DFT results

With binary-encounter-Bethe (BEB) theory on Hartree-Fock orbitals with an ωB97M-V threshold, we obtain for gaseous Ru(CO)2(N2) (name: dicarbonyl(dinitrogen)ruthenium) (remark: not checked against measurements; Hartree-Fock's electronic state may differ from DFT's) an electron-impact total ionization cross section (TICS) at 50 eV of 12.6 Å², an electron-impact total ionization cross section (TICS) at 70 eV of 13.8 Å², an electron-impact total ionization cross section (TICS) at 100 eV of 13.9 Å², an electron-impact total ionization cross section (TICS) at 200 eV of 11.7 Å², an electron-impact total ionization cross section (TICS) at 500 eV of 7.25 Å² and an electron-impact total ionization cross section (TICS) at 1000 eV of 4.49 Å².
Calculations on gaseous Mn(CO)5 (name: pentacarbonylmanganese) with binary-encounter-Bethe (BEB) theory on Hartree-Fock orbitals with an ωB97M-V threshold (remark: not checked against measurements; its ionization threshold is unsure; Hartree-Fock's electronic state may differ from DFT's) yield an electron-impact total ionization cross section (TICS) at 50 eV of 12.5 Å², an electron-impact total ionization cross section (TICS) at 70 eV of 14.4 Å², an electron-impact total ionization cross section (TICS) at 100 eV of 15.1 Å², an electron-impact total ionization cross section (TICS) at 200 eV of 13.5 Å², an electron-impact total ionization cross section (TICS) at 500 eV of 8.67 Å² and an electron-impact total ionization cross section (TICS) at 1000 eV of 5.47 Å².
Calculations on gaseous NbBr (name: niobium monobromide) with binary-encounter-Bethe (BEB) theory on Hartree-Fock orbitals with an ωB97M-V threshold (remark: not checked against measurements; Hartree-Fock's electronic state may differ from DFT's) yield an electron-impact total ionization cross section (TICS) at 50 eV of 10.2 Å², an electron-impact total ionization cross section (TICS) at 70 eV of 10.1 Å², an electron-impact total ionization cross section (TICS) at 100 eV of 9.38 Å², an electron-impact total ionization cross section (TICS) at 200 eV of 7.03 Å², an electron-impact total ionization cross section (TICS) at 500 eV of 3.97 Å² and an electron-impact total ionization cross section (TICS) at 1000 eV of 2.37 Å².
Calculations on gaseous Y(SH)2 (name: bis(sulfanyl)yttrium) with binary-encounter-Bethe (BEB) theory on Hartree-Fock orbitals with an ωB97M-V threshold (remark: not checked against measurements; Hartree-Fock's electronic state may differ from DFT's) yield an electron-impact total ionization cross section (TICS) at 50 eV of 13.3 Å², an electron-impact total ionization cross section (TICS) at 70 eV of 13.2 Å², an electron-impact total ionization cross section (TICS) at 100 eV of 12.2 Å², an electron-impact total ionization cross section (TICS) at 200 eV of 9.01 Å², an electron-impact total ionization cross section (TICS) at 500 eV of 5.02 Å² and an electron-impact total ionization cross section (TICS) at 1000 eV of 2.98 Å².